DFT results

Compound & Symmetry & System & Method & Remark & Electron band mass [m_0] \\
\hline
Ba$_2$AlTaO$_6$ & Fm$\bar{3}$m & - & PBEsol & - & 0.84 \\
Li$_2$SrGeS$_3$Se & Cm & - & HSE06 & - & 0.41 \\
Cs$_3$K$_2$AuBi$_2$ & R$\bar{3}$m & - & PBEsol & - & 0.14 \\
BSe & R-3m & - & TASK & - & 0.37 \\
K$_2$BaCd$_2$S$_4$ & C2/m & - & PBEsol+D3(BJ) & - & 0.30 \\
MnSnF$_6$ & P$\bar{1}$ & - & PBEsol & - & 0.63 \\
monoclinic benzene (C$_6$H$_6$) & - & - & MVS & - & 1.58 \\
La2O3 & Pnma & -1% biaxial strain in the (100) plane & r2SCAN & - & 0.81 \\
Ag$_2$VPO$_6$ & C2/m & - & r2SCAN & doubtful & 3.87 \\
Mg$_4$CdBeS$_6$ & P2/m & - & TASK & - & 0.37 \\
SnGeS2Se2 & Cm & +1% biaxial strain in the (100) plane & HSE06+D3 & doubtful & 0.39 \\
MgCdZnSe$_3$ & P6$_3$mc & pressurized to 1.5 GPa & PBEsol+U & - & 0.11 \\
CsLuTe$_2$ & P6$_3$/mmc & - & PBEsol & - & 0.40 \\
CaMg$_5$Se$_6$ & C2/m & biaxially strained by +0.8% in the (100) plane & r2SCAN-L & - & 0.37 \\
C$_{10}$H$_8$Br$_2$F$_2$N$_2$Pd & P$\bar{1}$ & pressurized to 0.5 GPa & HSE06 & doubtful & 1.70 \\
Cs$_3$AuGe$_4$ & Pmmn & - & PBEsol & - & 0.92 \\
YAgSSe & P2$_1$ & - & PBEsol & - & 0.40 \\
CaAg$_2$SnSe$_4$ & I$\bar{4}$2m & constrained to the CaAg$_2$SnS$_4$ lattice & r2SCAN & - & 0.20 \\
BaPbHf2O6 & Pmm2 & - & r2SCAN & - & 0.91 \\
InGaS$_2$ & P3m1 & - & r2SCAN & - & 0.21 \\
BaCa$_4$Bi$_2$O$_2$ & Pmm2 & - & PBEsol & doubtful: the gap is so narrow that the bands may be inverted & 0.12 \\
C6H8Tl2O4 & P-1 & - & r2SCAN+D3(BJ) & - & 0.66 \\
C8H22N2O20 & P-1 & - & HSE06+D3(BJ) & doubtful & 5.87 \\
Cd$_6$SSe$_2$Te$_3$ & Pm & - & PBEsol & - & 0.05 \\